Calculated properties

* PbBi2O6 in P-31m: r2SCAN electron effective mass 0.39 m_e
* Tl2TeO4 in I4/mmm, No. 139: PBEsol electron effective mass 0.68 m_e
* C16H11ClO in P1, No. 1: HSE06+D3(BJ) (remark: doubtful) electron effective mass 5.54 m_e
* GeIBr2 in C2/m, No. 12: LDA electron effective mass 0.89 m_e
* H3Se2 in P1, No. 1, under an applied pressure of 1 GPa: HSE06+D3 electron effective mass 0.45 m_e
* La2TiN2Se2 in I4/mmm, No. 139: r2SCAN (remark: doubtful) electron effective mass 0.29 m_e
* C14H8O2 in P21/c, No. 14: mBEEF (remark: doubtful) electron effective mass 2.81 m_e
* RaAgSF in P4/nmm, +1.5% uniaxial strain along [001]: mBJ electron effective mass 0.43 m_e
* Mg3Zn3Se5Te in P3m1, No. 156: mBJ electron effective mass 0.23 m_e
* LaPtSbO6 in P312, No. 149: PBEsol (remark: doubtful) electron effective mass 1.51 m_e
* gold thallium iodide AuTlI4 in C2/m, No. 12: LDA (remark: doubtful: the gap is so narrow that the bands may be inverted) electron effective mass 0.40 m_e
* ordered Ga0.6Al0.4As in I-4m2, No. 119, under uniaxial strain of -1.5% in the [100] direction: PBEsol electron effective mass 0.07 m_e
* strontium magnesium zinc antimonide Sr4MgZnSb4 in Cm, No. 8: r2SCAN electron effective mass 0.30 m_e
* lead magnesium zinc selenide Pb2MgZnSe4 in Pm, No. 6: PBEsol electron effective mass 0.51 m_e
* lead cadmium selenide PbCd4Se5 in Imm2, No. 44: PBEsol electron effective mass 0.61 m_e
* TiRuAl2 in F-43m, +2.25% biaxial strain in the (111) plane: HSE06 electron effective mass 0.38 m_e
* SiSSe in Ima2: PBEsol+D3 electron effective mass 0.67 m_e
* Pb2Cd2SSe3 in Cm, No. 8, under an applied pressure of 3 GPa: WC (remark: doubtful) electron effective mass 0.19 m_e
* CsKPH5 in Cm, No. 8: TASK (remark: doubtful) electron effective mass 2.56 m_e
* barium scandium oxide Ba2Sc2O5 in C2/m, No. 12: PBEsol electron effective mass 0.93 m_e
* K2TlPO4 in Imm2, No. 44, (001) in-plane biaxial strain of -1.5%: HSE06 (remark: doubtful) electron effective mass 1.10 m_e
* Ga7AlS8 in P3m1: rVV10 electron effective mass 0.20 m_e
* LiLa2O3H in Immm, No. 71: r2SCAN electron effective mass 0.67 m_e
* C2H4O2SSe in Pc, No. 7, -3% [010] uniaxial strain, lateral dimensions fixed: rVV10 electron effective mass 1.00 m_e